{"formula": "methylated amorphous SiO2 (a model of SiOCH), with 2.8 Si-CH3 and 1.4 OH per nm²", "case": "reaction Ru(tmm)(CO)3 → Ru(tmm)(CO)2* + CO (Ru(tmm)(CO)3 = tricarbonyl(trimethylenemethane)ruthenium) at a full inhibitor layer of bis(dimethylamino)dimethylsilane (bound by SiMe2(NMe2)2 + H* → SiC4H12N* + C2H7N; 0.7 per nm²), 1.45 nm² cell, gas at 10 Pa", "xc": "transition-state theory on rev-vdW-DF2//r2SCAN+rVV10", "remark": "not checked against measurements; from a constrained structure, not a true saddle; one patch of a glass that a learned potential made; the constraint may raise the top; the slab may have a lower form; with estimated vibrations", "log10 of the rate constant of the reaction from the adsorbed state in s⁻¹ (250 °C)": -13.8}